First-principles data

At the HSE06 level, SrIrPdO6 [P312] (remark: doubtful: it includes the strain energy of another functional's geometry) shows a formation energy of -1.06 eV per atom.

According to GGA-PBEsol, AlGaNb2O8 [Cm] (remark: doubtful) has a hole mass (harmonic mean over directions) of 2.685 m_e.